We ran AM05 on a sheet of Ga2SSe and found that its electron affinity is 3.5 eV.

When a (110) film of indium antimonide (InSb) (about 9 Å thick) is calculated with r²SCAN+rVV10, the electron affinity is 3.8 eV.

We ran GGA-PBE on a (110) film of aluminum phosphide (AlP) (about 12 Å thick, with Sb for the outermost P) and found that its electron affinity is 4.4 eV.

When the (11-20) surface of In5P4Sb in R3m (8.5 Å film) is calculated with GGA-PBEsol, the electron affinity is 3.9 eV.

We ran r²SCAN+D4 on a sheet of Bi3S6Sb (remark: doubtful) and found that its electron affinity is 4.3 eV.

When the (100) face of cubic GeTe (6.0 Å film) is calculated with r²SCAN (remark: doubtful: the cells may differ in a second way, such as a distortion that only some of them made, so their differences needn't come from the stated change), the electron affinity is 3.5 eV. Experimentally, GeTe (R3m) has an electron affinity of 4.2 eV (2e+20 carriers per cm³, from Al-Al2O3-GeTe junction, tunnelling).

When a sheet of Ge2S3Se3Sn in P31m, #157 (2 layers) is calculated with HSE06@PBE (remark: doubtful), the electron affinity is 5.2 eV.

We ran HSE on the (100) face of scandium aluminum oxide (ScAlO3) in C2/m, #12 (12.5 Å film) and found that its electron affinity is 1.5 eV.

We ran LAK on a sheet of indium sulfide (InS) in R3m, #160 (2 layers) and found that its electron affinity is 4.4 eV.

We ran r²SCAN+D3(BJ)-ATM on a sheet of Hf2ZrSe6 in R-3 (2 layers) and found that its electron affinity is 5.1 eV.

When the (110) face of zinc-blende GaN in F-43m, #216 (8.0 Å film) is calculated with GGA-PBE, the electron affinity is 4.3 eV. When GaN (P63mc) is measured, the electron affinity is 4.1 eV.

We ran HSE06@PBE on a (100) film of hafnium oxide (HfO2) (about 10 Å thick) and found that its electron affinity is 2.9 eV.

When a sheet of AsB in P6_3/mmc, #194 (2 layers) is calculated with rVV10, the electron affinity is 4.7 eV.

When the (0001) surface of ilmenite-type ZnTiO3 in R-3 (9.2 Å film) is calculated with WC, the electron affinity is 3.3 eV.

When the (10-10) face of indium aluminum oxide (InAlO3) in P6_3/mmc, #194 (5.6 Å film) is calculated with HSE06@PBE, the electron affinity is 4.1 eV.

We ran GGA-PBEsol on the (110) face of zinc-blende GeSi (3.9 Å film, hydrogen-capped) and found that its electron affinity is 2.9 eV.

We ran GGA-PBE on the (11-20) face of CuPt-type AlInP2 (4.0 Å film) and found that its electron affinity is 3.7 eV.

We ran r²SCAN on a sheet of Sb4Se3Te3 (remark: doubtful) and found that its electron affinity is 4.5 eV.

When the (11-20) face of Al2AsP in R3m, #160 (11.8 Å film) is calculated with LDA, the electron affinity is 4.7 eV.

We ran GGA-PBE on a sheet of indium gallium selenide (InGaSe2) (remark: doubtful) and found that its electron affinity is 3.9 eV.

We ran AM05 on the (11-20) surface of GeSi3 in R3m (3.9 Å film, hydrogen-capped) and found that its electron affinity is 2.9 eV.

We ran LDA on a sheet of 1T-HfSe2 in P-3m1 (4 layers) and found that its electron affinity is 5.4 eV.

When a sheet of MoSTe is calculated with GGA-PBE (remark: doubtful), the electron affinity is 3.4 eV.

When the (11-20) face of calcium zinc phosphide (CaZn2P2) in P-3m1, #164 (6.0 Å film) is calculated with r²SCAN, the electron affinity is 3.4 eV.